Simulation summary

LAK on r2SCAN geometries gives an O atom (bonded to 1 In, 1 Ga and 2 Zn; 3.22 Å from the defect) at an O vacancy (charge +2; the missing O was bonded to 2 In, 1 Ga and 1 Zn; nearest metals Zn at 2.1 Å, In at 2.4 Å, Ga at 2.5 Å, In at 2.7 Å and Zn at 3.3 Å) in amorphous In-Ga-Zn oxide (In:Ga:Zn = 3:1:1) (remark: such values missed their lab check; a learned potential made the glass; includes a lasting rearrangement of the glass) a ¹⁷O quadrupolar coupling constant C_Q of -1.12 MHz.
harmonic transition-state theory on optB88-vdW//rev-vdW-DF2 predicts that TaF₃* + NH₂* formation from Ta(NH₂)F₃* on the (10-11) plane of ε-TaN with a terminating N layer (remark: the same calculation in rev-vdW-DF2 missed its lab check on barriers) has a decadic logarithm of the forward rate coefficient in s⁻¹ at 200 °C of 6.1, a decadic logarithm of the forward rate coefficient in s⁻¹ at 300 °C of 7.4, a decadic logarithm of the forward rate coefficient in s⁻¹ at 400 °C of 8.3 and a log10 kb (s⁻¹ per site, unit coverages) at 300 °C of 4.8.